Simulation summary

[r2SCAN+rVV10] M-phase (P21/c) Hf0.5Zr0.5O2 (100) film with 6 layers of metal ions and vacuum on both sides, Hf/Zr alternating plane by plane, εxx = εyy = -3%, unpassivated (remark: not checked against measurements; the k-mesh can miss a band edge): mean ionization potential (IP) of the top and bottom surfaces = 7.56 eV, mean electron affinity of the two faces = 3.22 eV, theoretical band gap (counting any surface states) = 4.3 eV